Calculated properties

| Crystal | Space group | System | Method | Remark | Result |
|---|---|---|---|---|---|
| monoclinic ZrO2 | - | Na diffusing interstitially, path: the lowest for long-range travel within one plane, charge +1 | DFT (r2SCAN) | a rival form or path lies close; not checked against measurements | activation volume for migration (positive when the barrier increases with pressure) 5.1 Å3; rate of change of the diffusion barrier with equibiaxial tensile strain in the (001) plane -157 meV/%; strain coefficient of the migration energy under uniaxial tension along [100] -21 meV/% |
| Mo | - | vanadium–vacancy pair moving on the Mo sublattice, path: the lowest for long-range travel | RPBE | a rival form or path lies close; the same calculation in PBEsol missed its lab check | activation volume for migration (positive when the barrier increases with pressure) 1.2 Å3; biaxial strain sensitivity of the activation energy for migration, (110) plane, tension positive, signed minimum over orientations -53 meV/%; biaxial strain sensitivity of the activation energy for migration, (110) plane, tension positive, signed maximum over orientations 11 meV/%; strain coefficient of the migration energy under uniaxial tension along [100] -9 meV/% |
| In1 P1 | - | Si–vacancy pair moving on the In sublattice, path: the lowest for long-range travel, charge -2 | hybrid DFT (HSE06) | the same calculation in r2SCAN missed its lab check | activation volume for migration (positive when the barrier increases with pressure) -4.2 Å3; biaxial strain sensitivity of the activation energy for migration, (001) plane, tension positive, signed minimum over orientations -48 meV/%; biaxial strain sensitivity of the activation energy for migration, (001) plane, tension positive, signed maximum over orientations 147 meV/%; minimum strain derivative of the migration barrier over orientations, uniaxial stress along [110] (tensile strain positive) -24 meV/%; maximum strain derivative of the migration barrier over orientations, uniaxial stress along [110] (tensile strain positive) 74 meV/% |
| Hf1 O2 | Pca2_1, No. 29 | C–vacancy pair moving on the O sublattice, path: the lowest for long-range travel along one line, charge -2 | hybrid DFT (HSE06) | a rival form or path lies close; not checked against measurements | activation volume for migration (positive when the barrier increases with pressure) 2.7 Å3; rate of change of the diffusion barrier with equibiaxial tensile strain in the (001) plane -254 meV/%; strain coefficient of the migration energy under uniaxial tension along [100] -64 meV/% |
| hcp Co | P6_3/mmc, No. 194 | Zn–vacancy pair moving on the Co sublattice, path: the lowest for long-range travel within one plane | DFT (PBEsol) | a rival form or path lies close; the same calculation in RPBE missed its lab check | activation volume for migration (positive when the barrier increases with pressure) 1.3 Å3; rate of change of the diffusion barrier with equibiaxial tensile strain in the (001) plane -54 meV/%; minimum strain derivative of the migration barrier over orientations, uniaxial stress along [100] (tensile strain positive) -46 meV/%; maximum strain derivative of the migration barrier over orientations, uniaxial stress along [100] (tensile strain positive) 38 meV/% |
| corundum (Al2O3) | - | Sc–vacancy pair moving on the Al sublattice, path: the lowest for long-range travel, charge -3 | DFT (PBEsol) | a rival form or path lies close; not checked against measurements | activation volume for migration (positive when the barrier increases with pressure) 4.8 Å3; rate of change of the diffusion barrier with equibiaxial tensile strain in the (001) plane -95 meV/%; minimum strain derivative of the migration barrier over orientations, uniaxial stress along [100] (tensile strain positive) -115 meV/%; maximum strain derivative of the migration barrier over orientations, uniaxial stress along [100] (tensile strain positive) 49 meV/% |
| zinc-blende SiGe | F-43m, No. 216 | He diffusing interstitially, an ordered alloy, path: the lowest for long-range travel, charge 0 | DFT (r2SCAN) | a rival form or path lies close; not checked against measurements | activation volume for migration (positive when the barrier increases with pressure) 2.5 Å3; rate of change of the diffusion barrier with equibiaxial tensile strain in the (001) plane -17 meV/%; minimum strain derivative of the migration barrier over orientations, uniaxial stress along [110] (tensile strain positive) -28 meV/%; maximum strain derivative of the migration barrier over orientations, uniaxial stress along [110] (tensile strain positive) 12 meV/% |
| B31 NiSi | - | Co–vacancy pair moving on the Ni sublattice, path: the lowest for long-range travel along one line | DFT (PBEsol) | a rival form or path lies close; not checked against measurements | activation volume for migration (positive when the barrier increases with pressure) 1.3 Å3; rate of change of the diffusion barrier with equibiaxial tensile strain in the (001) plane -128 meV/%; strain coefficient of the migration energy under uniaxial tension along [100] -48 meV/% |
| Al1 As1 | - | O diffusing interstitially, path: the lowest for long-range travel, charge -2 | DFT (PBEsol) | a rival form or path lies close; not checked against measurements | activation volume for migration (positive when the barrier increases with pressure) -4.7 Å3; biaxial strain sensitivity of the activation energy for migration, (001) plane, tension positive, signed minimum over orientations 10 meV/%; biaxial strain sensitivity of the activation energy for migration, (001) plane, tension positive, signed maximum over orientations 44 meV/%; minimum strain derivative of the migration barrier over orientations, uniaxial stress along [110] (tensile strain positive) -57 meV/%; maximum strain derivative of the migration barrier over orientations, uniaxial stress along [110] (tensile strain positive) 67 meV/% |
| BN | F-43m | Al migration by the vacancy mechanism, path: the lowest for long-range travel, on B's site, paired with a vacancy of B, charge -3 | hybrid DFT (HSE06) | a rival form or path lies close; not checked against measurements | activation volume for migration (positive when the barrier increases with pressure) 0.2 Å3; biaxial strain sensitivity of the activation energy for migration, (001) plane, tension positive, signed minimum over orientations -117 meV/%; biaxial strain sensitivity of the activation energy for migration, (001) plane, tension positive, signed maximum over orientations 188 meV/%; minimum strain derivative of the migration barrier over orientations, uniaxial stress along [110] (tensile strain positive) -86 meV/%; maximum strain derivative of the migration barrier over orientations, uniaxial stress along [110] (tensile strain positive) 108 meV/% |
| wurtzite ZnO | P63mc | Li migration by the interstitial mechanism, path: the lowest for long-range travel along one line, charge +1 | DFT (PBEsol) | a rival form or path lies close; not checked against measurements | activation volume for migration (positive when the barrier increases with pressure) 1.2 Å3; rate of change of the diffusion barrier with equibiaxial tensile strain in the (001) plane -49 meV/%; strain coefficient of the migration energy under uniaxial tension along [100] -13 meV/% |
| 4H-SiC | - | Sb–vacancy pair moving on the Si sublattice, path: the lowest for long-range travel within one plane, charge +1 | hybrid DFT (HSE06) | a rival form or path lies close; not checked against measurements | activation volume for migration (positive when the barrier increases with pressure) 11.6 Å3 |
| Si | - | Cr diffusing interstitially, path: the lowest for long-range travel, charge +1 | hybrid DFT (HSE06) | the same calculation in r2SCAN missed its lab check | activation volume for migration (positive when the barrier increases with pressure) 5.5 Å3; rate of change of the diffusion barrier with equibiaxial tensile strain in the (001) plane -42 meV/%; minimum strain derivative of the migration barrier over orientations, uniaxial stress along [110] (tensile strain positive) -37 meV/%; maximum strain derivative of the migration barrier over orientations, uniaxial stress along [110] (tensile strain positive) -2 meV/% |
| Rh | - | Au–vacancy pair moving on the Rh sublattice, path: the lowest for long-range travel | DFT (PBEsol) | this method missed its lab check | activation volume for migration (positive when the barrier increases with pressure) 2.8 Å3; biaxial strain sensitivity of the activation energy for migration, (111) plane, tension positive, signed minimum over orientations -93 meV/%; biaxial strain sensitivity of the activation energy for migration, (111) plane, tension positive, signed maximum over orientations -60 meV/%; minimum strain derivative of the migration barrier over orientations, uniaxial stress along [100] (tensile strain positive) -140 meV/%; maximum strain derivative of the migration barrier over orientations, uniaxial stress along [100] (tensile strain positive) 46 meV/% |
| Hf1 O4 Zr1 | Pc, No. 7 | Pt diffusing interstitially, an ordered alloy, path: the lowest for long-range travel along one line, charge +2 | DFT (r2SCAN) | a rival form or path lies close; not checked against measurements | activation volume for migration (positive when the barrier increases with pressure) 4.5 Å3; rate of change of the diffusion barrier with equibiaxial tensile strain in the (001) plane 12 meV/%; strain coefficient of the migration energy under uniaxial tension along [100] 50 meV/% |
| cubic In2O3 | - | N diffusing interstitially, path: the lowest for long-range travel, charge +3 | DFT (r2SCAN) | a rival form or path lies close; not checked against measurements | activation volume for migration (positive when the barrier increases with pressure) -3.2 Å3; biaxial strain sensitivity of the activation energy for migration, (001) plane, tension positive, signed minimum over orientations 13 meV/%; biaxial strain sensitivity of the activation energy for migration, (001) plane, tension positive, signed maximum over orientations 47 meV/%; minimum strain derivative of the migration barrier over orientations, uniaxial stress along [110] (tensile strain positive) -38 meV/%; maximum strain derivative of the migration barrier over orientations, uniaxial stress along [110] (tensile strain positive) 70 meV/% |
| Al1 N1 | - | Zr–vacancy pair moving on the Al sublattice, path: the lowest for long-range travel, charge -2 | hybrid DFT (HSE06) | a rival form or path lies close; not checked against measurements | activation volume for migration (positive when the barrier increases with pressure) 2.7 Å3; rate of change of the diffusion barrier with equibiaxial tensile strain in the (001) plane 92 meV/%; minimum strain derivative of the migration barrier over orientations, uniaxial stress along [100] (tensile strain positive) 18 meV/%; maximum strain derivative of the migration barrier over orientations, uniaxial stress along [100] (tensile strain positive) 43 meV/% |
| Ru | - | Ag–vacancy pair moving on the Ru sublattice, path: the lowest for long-range travel | DFT (PBEsol) | a rival form or path lies close; this method missed its lab check | activation volume for migration (positive when the barrier increases with pressure) 2.5 Å3; rate of change of the diffusion barrier with equibiaxial tensile strain in the (001) plane -102 meV/%; minimum strain derivative of the migration barrier over orientations, uniaxial stress along [100] (tensile strain positive) -72 meV/%; maximum strain derivative of the migration barrier over orientations, uniaxial stress along [100] (tensile strain positive) 13 meV/% |
| Ge | - | Ni diffusing interstitially, path: the lowest for long-range travel, charge 0 | hybrid DFT (HSE06) | an unconfirmed saddle; the same calculation in r2SCAN missed its lab check | activation volume for migration (positive when the barrier increases with pressure) -2.4 Å3; biaxial strain sensitivity of the activation energy for migration, (001) plane, tension positive, signed minimum over orientations 11 meV/%; biaxial strain sensitivity of the activation energy for migration, (001) plane, tension positive, signed maximum over orientations 21 meV/%; minimum strain derivative of the migration barrier over orientations, uniaxial stress along [110] (tensile strain positive) 0 meV/%; maximum strain derivative of the migration barrier over orientations, uniaxial stress along [110] (tensile strain positive) 20 meV/% |
| zinc-blende GaAs | F-43m | N migration by the vacancy mechanism, path: the lowest for long-range travel, on As's site, paired with a vacancy of As, charge +1 | DFT (r2SCAN) | a rival form or path lies close; this method missed its lab check | activation volume for migration (positive when the barrier increases with pressure) 9.3 Å3; biaxial strain sensitivity of the activation energy for migration, (001) plane, tension positive, signed minimum over orientations -75 meV/%; biaxial strain sensitivity of the activation energy for migration, (001) plane, tension positive, signed maximum over orientations -5 meV/%; minimum strain derivative of the migration barrier over orientations, uniaxial stress along [110] (tensile strain positive) -93 meV/%; maximum strain derivative of the migration barrier over orientations, uniaxial stress along [110] (tensile strain positive) 53 meV/% |
| cubic diamond (C) | - | Ti diffusing interstitially, path: the lowest for long-range travel, charge 0 | DFT (PBEsol) | the same calculation in r2SCAN missed its lab check | activation volume for migration (positive when the barrier increases with pressure) 0.0 Å3; rate of change of the diffusion barrier with equibiaxial tensile strain in the (001) plane -1 meV/%; minimum strain derivative of the migration barrier over orientations, uniaxial stress along [110] (tensile strain positive) -252 meV/%; maximum strain derivative of the migration barrier over orientations, uniaxial stress along [110] (tensile strain positive) 251 meV/% |
| Ga1 N1 | - | Zn diffusing interstitially, path: the lowest for long-range travel within one plane, charge +2 | hybrid DFT (HSE06) | a rival form or path lies close; not checked against measurements | activation volume for migration (positive when the barrier increases with pressure) 4.3 Å3; rate of change of the diffusion barrier with equibiaxial tensile strain in the (001) plane -57 meV/%; minimum strain derivative of the migration barrier over orientations, uniaxial stress along [100] (tensile strain positive) -58 meV/%; maximum strain derivative of the migration barrier over orientations, uniaxial stress along [100] (tensile strain positive) 36 meV/% |
| Ga1 In1 O4 Zn1 | P2/m, No. 10 | As diffusing interstitially, with its cations ordered, path: the lowest for long-range travel along one line, charge +3 | hybrid DFT (HSE06) | a rival form or path lies close; not checked against measurements | activation volume for migration (positive when the barrier increases with pressure) 1.0 Å3; rate of change of the diffusion barrier with equibiaxial tensile strain in the (001) plane -178 meV/%; strain coefficient of the migration energy under uniaxial tension along [100] -78 meV/% |
| monoclinic Ga2O3 | - | As diffusing interstitially, path: the lowest for long-range travel along one line, charge +3 | DFT (r2SCAN) | a rival form or path lies close; not checked against measurements | activation volume for migration (positive when the barrier increases with pressure) -6.8 Å3; rate of change of the diffusion barrier with equibiaxial tensile strain in the (001) plane 362 meV/%; strain coefficient of the migration energy under uniaxial tension along [100] 110 meV/% |
| rutile SnO2 | - | Cl diffusing interstitially, path: the lowest for long-range travel along one line, charge +1 | hybrid DFT (HSE06) | a rival form or path lies close; not checked against measurements | activation volume for migration (positive when the barrier increases with pressure) 0.0 Å3; rate of change of the diffusion barrier with equibiaxial tensile strain in the (001) plane -109 meV/%; minimum strain derivative of the migration barrier over orientations, uniaxial stress along [100] (tensile strain positive) -58 meV/%; maximum strain derivative of the migration barrier over orientations, uniaxial stress along [100] (tensile strain positive) 12 meV/% |
| Al | Fm-3m | Mg migration by the vacancy mechanism, path: the lowest for long-range travel, on Al's site, paired with a vacancy of Al | RPBE | a rival form or path lies close; the same calculation in PBEsol missed its lab check | activation volume for migration (positive when the barrier increases with pressure) 3.4 Å3; biaxial strain sensitivity of the activation energy for migration, (111) plane, tension positive, signed minimum over orientations -19 meV/%; biaxial strain sensitivity of the activation energy for migration, (111) plane, tension positive, signed maximum over orientations -16 meV/%; minimum strain derivative of the migration barrier over orientations, uniaxial stress along [100] (tensile strain positive) -46 meV/%; maximum strain derivative of the migration barrier over orientations, uniaxial stress along [100] (tensile strain positive) 18 meV/% |
| Ta | Im-3m, No. 229 | F diffusing interstitially, path: the lowest for long-range travel | RPBE | the same calculation in PBEsol missed its lab check | activation volume for migration (positive when the barrier increases with pressure) 1.5 Å3; biaxial strain sensitivity of the activation energy for migration, (110) plane, tension positive, signed minimum over orientations -24 meV/%; biaxial strain sensitivity of the activation energy for migration, (110) plane, tension positive, signed maximum over orientations -4 meV/%; minimum strain derivative of the migration barrier over orientations, uniaxial stress along [100] (tensile strain positive) -13 meV/%; maximum strain derivative of the migration barrier over orientations, uniaxial stress along [100] (tensile strain positive) 14 meV/% |
| Au | - | B diffusing interstitially, path: the lowest for long-range travel | DFT (PBEsol) | this method missed its lab check | activation volume for migration (positive when the barrier increases with pressure) 3.0 Å3; biaxial strain sensitivity of the activation energy for migration, (111) plane, tension positive, signed minimum over orientations -135 meV/%; biaxial strain sensitivity of the activation energy for migration, (111) plane, tension positive, signed maximum over orientations 18 meV/%; strain coefficient of the migration energy under uniaxial tension along [100] -2 meV/% |
| Ni | - | H diffusing interstitially, path: the lowest for long-range travel | DFT (PBEsol) | the same calculation in RPBE missed its lab check | activation volume for migration (positive when the barrier increases with pressure) 1.0 Å3; biaxial strain sensitivity of the activation energy for migration, (111) plane, tension positive, signed minimum over orientations -59 meV/%; biaxial strain sensitivity of the activation energy for migration, (111) plane, tension positive, signed maximum over orientations -8 meV/%; strain coefficient of the migration energy under uniaxial tension along [100] -4 meV/% |
| alpha-quartz SiO2 | - | S diffusing interstitially, path: the lowest for long-range travel along one line, charge 0 | DFT (PBEsol) | a rival form or path lies close; not checked against measurements | activation volume for migration (positive when the barrier increases with pressure) -8.8 Å3; rate of change of the diffusion barrier with equibiaxial tensile strain in the (001) plane 8 meV/%; minimum strain derivative of the migration barrier over orientations, uniaxial stress along [100] (tensile strain positive) -4 meV/%; maximum strain derivative of the migration barrier over orientations, uniaxial stress along [100] (tensile strain positive) 18 meV/% |
| W | - | Al–vacancy pair moving on the W sublattice, path: the lowest for long-range travel | RPBE | the same calculation in PBEsol missed its lab check | activation volume for migration (positive when the barrier increases with pressure) 1.0 Å3; biaxial strain sensitivity of the activation energy for migration, (110) plane, tension positive, signed minimum over orientations -77 meV/%; biaxial strain sensitivity of the activation energy for migration, (110) plane, tension positive, signed maximum over orientations 45 meV/%; minimum strain derivative of the migration barrier over orientations, uniaxial stress along [100] (tensile strain positive) -12 meV/%; maximum strain derivative of the migration barrier over orientations, uniaxial stress along [100] (tensile strain positive) 0 meV/% |
| alpha-quartz GeO2 | P3_121, No. 152 | C diffusing interstitially, path: the lowest for long-range travel along one line, charge 0 | hybrid DFT (HSE06) | a rival form or path lies close; not checked against measurements | activation volume for migration (positive when the barrier increases with pressure) 0.3 Å3; rate of change of the diffusion barrier with equibiaxial tensile strain in the (001) plane -90 meV/%; minimum strain derivative of the migration barrier over orientations, uniaxial stress along [100] (tensile strain positive) -50 meV/%; maximum strain derivative of the migration barrier over orientations, uniaxial stress along [100] (tensile strain positive) -14 meV/% |